{"formula": "Ti₂IrPtSi₄", "sg": "#6", "case": "Hf-for-Ti substitution (Hf_Ti) (site 1 of 2), under +1.5% of biaxial strain in the (100) plane (on the ordered crystal's own axes), 12.5% Hf", "xc": "LDA", "a-axis lattice constant [angstrom]": 5.022, "b lattice parameter [angstrom]": 3.988, "length of lattice vector c [angstrom]": 5.664, "mean dopant–neighbour distance over the 11 closest atoms [angstrom]": 2.829, "change in cell volume per atom [%]": 0.802}
{"formula": "SnSSe", "sg": "#186", "case": "As-for-Se substitution (As_Se), under +0.75% of biaxial strain in the (0001) plane (on the ordered crystal's own axes), 1 in 8", "xc": "PBE+D3(BJ)", "a-axis lattice constant [angstrom]": 3.779, "length of lattice vector c [angstrom]": 11.87, "mean dopant–neighbour distance over the 3 closest atoms [angstrom]": 2.756, "change in cell volume per atom [%]": 0.241}
{"formula": "Ge2RhVTe6", "sg": "R3", "xc": "PBE+D3(BJ)", "a-axis lattice constant [angstrom]": 6.872, "length of lattice vector c [angstrom]": 18.96, "mass per unit volume [g/cm^3]": 6.840, "mean nearest-neighbor separation [angstrom]": 2.595, "average spacing between neighboring layers [angstrom]": 6.321}
{"formula": "BiSbTe3", "case": "Cl substituting for Te (next to 2 Bi and 1 Sb) in a sheet, 1 in 12", "xc": "PBEsol", "a-axis lattice constant [angstrom]": 4.260, "b lattice parameter [angstrom]": 7.583, "height difference Δz between the highest and lowest atoms [angstrom]": 7.353, "mean dopant–neighbour distance over the 3 closest atoms [angstrom]": 2.938, "relative change in area per atom [%]": 1.334}
{"formula": "Mn₂GaAl₂Ge", "sg": "#99", "xc": "PBE", "a-axis lattice constant [angstrom]": 3.873, "length of lattice vector c [angstrom]": 6.031}
{"formula": "V2MoO8", "case": "Ti substituting for V (site 2 of 2) in a sheet, 1 in 6", "xc": "PBE", "a-axis lattice constant [angstrom]": 3.695, "b lattice parameter [angstrom]": 18.40, "height difference Δz between the highest and lowest atoms [angstrom]": 4.720, "mean dopant–neighbour distance over the 5 closest atoms [angstrom]": 1.927, "relative change in area per atom [%]": 0.240}
{"formula": "2H-stannic sulfide", "case": "Cl-for-S substitution (Cl_S), under +1.6% of biaxial strain in the (0001) plane, 1 in 18", "xc": "PBE+D3(BJ)", "a-axis lattice constant [angstrom]": 3.728, "length of lattice vector c [angstrom]": 5.781, "mean dopant–neighbour distance over the 3 closest atoms [angstrom]": 2.779, "change in cell volume per atom [%]": 1.152}
{"formula": "In₇PAs₆", "sg": "#146", "case": "Pb-for-In substitution (Pb_In) (site 1 of 3), 1 in 14", "xc": "r2SCAN", "a-axis lattice constant [angstrom]": 11.44, "length of lattice vector c [angstrom]": 10.60, "mean dopant–neighbour distance over the 4 closest atoms [angstrom]": 2.781, "change in cell volume per atom [%]": 1.815}
{"formula": "Li2ZnVO4", "sg": "P-6m2", "xc": "PBE", "a-axis lattice constant [angstrom]": 3.392, "length of lattice vector c [angstrom]": 8.330}
{"formula": "Fe₇Ni", "sg": "#229", "xc": "PBE", "a-axis lattice constant [angstrom]": 5.703}
{"formula": "zincblende indium monobismuthide", "case": "Sn-for-In substitution (Sn_In), 1 in 16", "xc": "r2SCAN", "a-axis lattice constant [angstrom]": 6.776, "mean dopant–neighbour distance over the 4 closest atoms [angstrom]": 2.961, "change in cell volume per atom [%]": 0.815}
{"formula": "Cd2SnGeO6", "sg": "R3", "case": "Bi substituting for Ge, 1 in 4", "xc": "PBE", "a-axis lattice constant [angstrom]": 5.538, "length of lattice vector c [angstrom]": 14.04, "mean dopant–neighbour distance over the 6 closest atoms [angstrom]": 2.182, "change in cell volume per atom [%]": 5.172}
{"formula": "Fe₃Co₂Ni", "sg": "#164", "case": "Cu-for-Ni substitution (Cu_Ni), 1 in 6", "xc": "PBE", "a-axis lattice constant [angstrom]": 4.023, "length of lattice vector c [angstrom]": 4.938, "mean dopant–neighbour distance over the 8 closest atoms [angstrom]": 2.480, "change in cell volume per atom [%]": 0.204}
{"formula": "InGa₂AlO₆", "sg": "#146", "xc": "PBE", "a-axis lattice constant [angstrom]": 5.132, "length of lattice vector c [angstrom]": 13.82}
{"formula": "Pb3Si5", "sg": "Pmm2", "case": "P substituting for Si (site 2 of 5), 1 in 20", "xc": "r2SCAN", "a-axis lattice constant [angstrom]": 3.929, "b lattice parameter [angstrom]": 4.206, "length of lattice vector c [angstrom]": 13.10, "mean dopant–neighbour distance over the 4 closest atoms [angstrom]": 2.499, "change in cell volume per atom [%]": 0.776}
{"formula": "silver aluminum diselenide", "sg": "#24", "case": "Pb-for-Ag substitution (Pb_Ag), under -1.5% of biaxial strain in the (100) plane, 1 in 8", "xc": "PBE", "a-axis lattice constant [angstrom]": 5.938, "b lattice parameter [angstrom]": 6.321, "length of lattice vector c [angstrom]": 10.96, "mean dopant–neighbour distance over the 4 closest atoms [angstrom]": 2.936, "change in cell volume per atom [%]": 2.889}